DFT results

InGaZnO₄ quenched into the amorphous state at 3 K ps⁻¹, Zn atom (bonded to 4 O; 2.82 Å from the defect) at an O vacancy (charge 0; the missing O was bonded to 1 In, 1 Ga and 2 Zn; nearest metals Ga at 1.7 Å, Zn at 1.7 Å, In at 2.6 Å, Zn at 2.8 Å and Ga at 3.7 Å) by HSE06 on r2SCAN geometries (remark: such values missed their lab check; a learned potential made the glass) -> quadrupole coupling C_Q of ⁶⁷Zn 34.6 MHz
amorphous multicomponent oxide with In, Ga and Zn cations in a mole ratio of 1:3:6, Zn atom (bonded to 3 O; to 4 O without the defect; 2.29 Å from the defect) at an O vacancy holding one H (charge +1; as H on metal; the missing O was bonded to 1 In, 1 Ga and 1 Zn; nearest metals Ga at 2.0 Å, Zn at 2.3 Å, In at 2.7 Å, Zn at 3.3 Å and Zn at 3.5 Å) by LAK on r2SCAN geometries (remark: such values missed their lab check; a learned potential made the glass; includes a lasting rearrangement of the glass) -> quadrupole coupling C_Q of ⁶⁷Zn 46.5 MHz
amorphous multicomponent oxide with In, Ga and Zn cations in a mole ratio of 1:1:2, Zn atom (bonded to 3 O; to 4 O without the defect; 3.72 Å from the defect) at an O vacancy holding one H (charge -1; as H on metal; the missing O was bonded to 3 In and 1 Zn; nearest metals Zn at 1.9 Å, In at 2.2 Å, In at 2.6 Å, In at 3.1 Å and Zn at 3.7 Å) by HSE06 on r2SCAN geometries (remark: such values missed their lab check; a learned potential made the glass; metals trap two of the electrons, and in HSE06 such forms are almost never as stable as charge +1; includes a lasting rearrangement of the glass) -> quadrupole coupling C_Q of ⁶⁷Zn 43.0 MHz
amorphous multicomponent oxide with In, Ga and Zn cations in a mole ratio of 2:1:2, Zn atom (bonded to 4 O; 1.78 Å from the defect) at an O vacancy (charge +2; the missing O was bonded to 2 In and 2 Zn; nearest metals Zn at 1.8 Å, In at 2.3 Å, Zn at 2.9 Å, In at 2.9 Å and Zn at 3.2 Å) by LAK on r2SCAN geometries (remark: such values missed their lab check; a learned potential made the glass) -> quadrupole coupling C_Q of ⁶⁷Zn 30.5 MHz
amorphous multicomponent oxide with In, Ga and Zn cations in a mole ratio of 3:1:2, Zn atom (bonded to 4 O at 1.94 to 2.03 Å), non-defective cell, melt-quench realization 1 by HSE06 on r2SCAN geometries (remark: such values missed their lab check; a learned potential made the glass) -> quadrupole coupling C_Q of ⁶⁷Zn 12.1 MHz
a-In-Zn-O (cation ratio In:Zn = 1:3), Zn atom (bonded to 5 O; 3.13 Å from the defect) at interstitial H (charge -1; as H on metal; nearest metals Zn at 1.7 Å, Zn at 1.8 Å, Zn at 2.5 Å, Zn at 2.6 Å and Zn at 3.0 Å) by HSE06 on r2SCAN geometries (remark: such values missed their lab check; a learned potential made the glass; usually not the lowest form at this charge; includes a lasting rearrangement of the glass) -> quadrupole coupling C_Q of ⁶⁷Zn -21.4 MHz
a-In-Zn-O (cation ratio In:Zn = 1:5), Zn atom (bonded to 4 O; 3.00 Å from the defect) at interstitial H (charge -1; as H on metal; nearest metals Zn at 1.7 Å, Zn at 1.7 Å, In at 2.7 Å, In at 3.0 Å and Zn at 3.0 Å) by HSE06 on r2SCAN geometries (remark: such values missed their lab check; a learned potential made the glass; usually not the lowest form at this charge) -> quadrupole coupling C_Q of ⁶⁷Zn 17.8 MHz
amorphous multicomponent oxide with In, Ga and Zn cations in a mole ratio of 5:1:3, Zn atom (bonded to 4 O; 3.85 Å from the defect) at interstitial H (charge -1; as a hydroxyl; nearest metals In at 2.5 Å, In at 2.6 Å, In at 2.6 Å, In at 2.7 Å and Zn at 3.4 Å) by r²SCAN (remark: such values missed their lab check; a learned potential made the glass; it may ionize in a larger cell; metals trap two of the electrons, and in HSE06 such forms are almost never as stable as charge +1; includes a lasting rearrangement of the glass) -> quadrupole coupling C_Q of ⁶⁷Zn -21.6 MHz, field-gradient asymmetry η 0.42